## Na2CrPN4 (I-4)
DFT (r2SCAN) results
minimum P–N interatomic distance: 1.64 Å
minimum Cr–N interatomic distance: 1.78 Å
minimum Na–N interatomic distance: 2.43 Å

## trigonal Sr$_{3}$Fe$_{2}$NbO$_{9}$ (No. 164)
r2SCAN+U results
minimum Fe–O interatomic distance: 1.95 Å
minimum Nb–O interatomic distance: 1.97 Å
minimum Sr–O interatomic distance: 2.72 Å

## orthorhombic NpBr$_{3}$Cl (No. 51)
r2SCAN+rVV10 results
minimum Np–Cl interatomic distance: 2.50 Å
minimum Np–Br interatomic distance: 2.66 Å

## HfZrTiNi3PdAs4 (Pm)
DFT (r2SCAN) results
minimum Ni–As interatomic distance: 2.34 Å
minimum Pd–As interatomic distance: 2.49 Å
minimum Ti–As interatomic distance: 2.51 Å
minimum Zr–As interatomic distance: 2.72 Å
minimum Hf–As interatomic distance: 2.77 Å

## orthorhombic Nb$_{4}$Ge$_{2}$C (No. 55)
DFT (r2SCAN) results
minimum Nb–C interatomic distance: 2.17 Å
minimum Nb–Ge interatomic distance: 2.67 Å

## tetragonal Zn$_{12}$Bi (No. 139)
DFT (r2SCAN) results
minimum Zn–Zn interatomic distance: 2.58 Å
minimum Zn–Bi interatomic distance: 3.17 Å

## K4As2O7 (C2/c)
DFT (r2SCAN) results
minimum As–O interatomic distance: 1.66 Å
minimum K–O interatomic distance: 2.60 Å

## CaNiCu (Cm)
DFT (r2SCAN) results
minimum Ni–Cu interatomic distance: 2.38 Å
minimum Ca–Ni interatomic distance: 2.89 Å
minimum Ca–Cu interatomic distance: 2.93 Å

## tetragonal CsRb$_{2}$ZnH$_{5}$ (No. 140)
DFT (r2SCAN) results
minimum Zn–H interatomic distance: 1.66 Å
minimum Rb–H interatomic distance: 2.92 Å
minimum Cs–H interatomic distance: 2.97 Å

## orthorhombic Na$_{2}$Y(CO$_{3}$)F$_{3}$ (No. 61)
DFT (r2SCAN) results
minimum C–O interatomic distance: 1.26 Å
minimum Na–F interatomic distance: 2.19 Å
minimum Na–O interatomic distance: 2.23 Å
minimum Y–F interatomic distance: 2.29 Å

## orthorhombic Y$_{3}$ScSi$_{2}$ (No. 71)
DFT (r2SCAN) results
minimum Sc–Si interatomic distance: 2.95 Å
minimum Y–Si interatomic distance: 2.98 Å

## orthorhombic La$_{3}$Mg$_{4}$Sn$_{4}$ (No. 71)
DFT (r2SCAN) results
minimum Mg–Sn interatomic distance: 2.85 Å
minimum La–Sn interatomic distance: 3.32 Å

## orthorhombic CsNd$_{2}$CuSe$_{4}$ (No. 63)
r2SCAN+rVV10 results
minimum Cu–Se interatomic distance: 2.46 Å
minimum Nd–Se interatomic distance: 2.89 Å
minimum Cs–Se interatomic distance: 3.45 Å

## orthorhombic BaMg (No. 74)
DFT (r2SCAN) results
minimum Mg–Mg interatomic distance: 3.06 Å
minimum Ba–Mg interatomic distance: 3.85 Å

## hexagonal YPt$_{3}$Cu$_{2}$ (No. 191)
DFT (r2SCAN) results
minimum Pt–Cu interatomic distance: 2.55 Å
minimum Y–Cu interatomic distance: 3.09 Å

## monoclinic La$_{5}$YSe$_{6}$ (No. 12)
r2SCAN+rVV10 results
minimum Y–Se interatomic distance: 2.91 Å
minimum La–Se interatomic distance: 3.02 Å

## orthorhombic LaY$_{2}$S$_{3}$ (No. 71)
DFT (r2SCAN) results
minimum Y–S interatomic distance: 2.76 Å
minimum La–S interatomic distance: 2.83 Å

## Cs2LiHg3F12 (R-3)
DFT (r2SCAN) results
minimum Li–F interatomic distance: 2.03 Å
minimum Hg–F interatomic distance: 2.05 Å
minimum Cs–F interatomic distance: 3.04 Å

## orthorhombic EuHfO$_{3}$ (No. 74)
DFT (r2SCAN) results
minimum Hf–O interatomic distance: 2.08 Å
minimum Eu–O interatomic distance: 2.48 Å

## tetragonal CsRb$_{2}$TaPo$_{4}$ (No. 121)
r2SCAN+rVV10 results
minimum Ta–Po interatomic distance: 2.71 Å
minimum Rb–Po interatomic distance: 3.63 Å
minimum Cs–Po interatomic distance: 3.77 Å

## orthorhombic Y$_{2}$ZnGa$_{3}$ (No. 25)
DFT (r2SCAN) results
minimum Zn–Ga interatomic distance: 2.46 Å
minimum Ga–Ga interatomic distance: 2.50 Å
minimum Y–Ga interatomic distance: 3.10 Å

## orthorhombic Na$_{3}$Ca$_{2}$NbO$_{6}$ (No. 70)
DFT (r2SCAN) results
minimum Nb–O interatomic distance: 2.01 Å
minimum Ca–O interatomic distance: 2.31 Å
minimum Na–O interatomic distance: 2.36 Å

## Ca5Rh (Pnma)
DFT (r2SCAN) results
minimum Ca–Rh interatomic distance: 2.82 Å

## rhombohedral GaTc3O12 (gallium technetium oxide) (R3c)
DFT (r2SCAN) results
minimum Tc–O interatomic distance: 1.67 Å
minimum Ga–O interatomic distance: 1.95 Å

## CsLuMgSe3 (Cmcm)
r2SCAN+rVV10 results
minimum Mg–Se interatomic distance: 2.51 Å
minimum Lu–Se interatomic distance: 2.84 Å
minimum Cs–Se interatomic distance: 3.61 Å

## trigonal LiTlMnBr$_{6}$ (No. 149)
r2SCAN+U+rVV10 results
minimum Mn–Br interatomic distance: 2.67 Å
minimum Li–Br interatomic distance: 2.68 Å
minimum Tl–Br interatomic distance: 2.79 Å

## tetragonal Na$_{2}$PuF$_{8}$ (No. 139)
DFT (r2SCAN) results
minimum Pu–F interatomic distance: 2.11 Å
minimum Na–F interatomic distance: 2.39 Å

## hcp La (P63/mmc)
DFT (r2SCAN) results
minimum La–La interatomic distance: 3.73 Å

## triclinic NiRh$_{6}$Ir$_{2}$ (No. 2)
DFT (r2SCAN) results
minimum Ni–Ir interatomic distance: 2.64 Å
minimum Ni–Rh interatomic distance: 2.64 Å
minimum Rh–Rh interatomic distance: 2.64 Å

## orthorhombic RaVSeS$_{2}$ (No. 38)
r2SCAN+rVV10 results
minimum V–S interatomic distance: 2.34 Å
minimum V–Se interatomic distance: 2.54 Å
minimum Ra–S interatomic distance: 3.40 Å

## monoclinic K$_{3}$Po$_{2}$ (No. 15)
r2SCAN+rVV10 results
minimum K–Po interatomic distance: 3.54 Å

## Cs2NaYbI6 (Fm-3m)
r2SCAN+rVV10 results
minimum Yb–I interatomic distance: 2.98 Å
minimum Na–I interatomic distance: 3.05 Å
minimum Cs–I interatomic distance: 4.26 Å